With RPBE//r²SCAN+rVV10, we obtain for a restructured α-cristobalite-phase SiO2(101) with NH2 present, following replacement of 1.2 NH2 per square nanometre by F (1.63 nm² slab cell) (remark: the surface is metastable, as it has a lower form) a vacuum level offset between the modified and unmodified surfaces (modified minus unmodified), referenced to the bulk-like region of the slab of 0.62 eV.